Q: What does DD-PBE0 on HSE06 geometries give for the C–Ti complex (C<sub>N</sub>–Ti<sub>Al</sub>) in wurtzite AlN (charge +1, spin 1/2, about C3v symmetry, nucleus: Al with 4 N at 1.89 to 1.90 Å, 4.32 Å from the atom with the most spin, mean of 6 alike) (remark: the isotropic part lacks core polarization)?
A: The isotropic ²⁷Al hyperfine coupling a is -0.16 MHz and the axial ²⁷Al hyperfine coupling b (A∥ = a + 2b) is 0.53 MHz.

Q: What does PBEsol on HSE06 geometries give for the F–F complex (F<sub>O</sub>–F<sub>O</sub>) in alpha-Al<sub>2</sub>O<sub>3</sub> (charge -1, spin 1/2, about C1 symmetry, nucleus: Al with 5 O at 1.89 to 2.07 Å, 2.61 Å from the atom with the most spin) (remark: this charge is never the stable one; the isotropic part lacks core polarization)?
A: The isotropic ²⁷Al hyperfine coupling a is 578 MHz and the axial ²⁷Al hyperfine coupling b (A∥ = a + 2b) is 17.0 MHz.